| Crystal | Case | Theory | Remark | Result |
|---|---|---|---|---|
| baddeleyite-type HfO₂ | Ti on the Hf site neighboring an O self-interstitial, charge +1, spin 1/2, about C1 symmetry, nucleus: Ti with 7 O at 1.88 to 2.28 Å, part of the defect, 2.96 Å from the atom with the most spin | DD-PBE0 on HSE06 geometries | transition-metal guests' couplings missed their lab check | ⁴⁷Ti Fermi contact term a_iso 0.54 MHz; A_dip(⁴⁷Ti) (A∥ = A_iso + 2A_dip) 0.09 MHz |
| hafnon (HfSiO₄) | P on the Si site neighboring Ti on the Hf site, charge -3, spin 1, about C1 symmetry, nucleus: Ti with 7 O at 2.10 to 2.44 Å, part of the defect and with the most spin | PBEsol on HSE06 geometries | transition-metal guests' couplings missed their lab check; much of the isotropic part may be the PAW potential's error; the orbital term is left out, and may be large | ⁴⁷Ti Fermi contact term a_iso 30.0 MHz |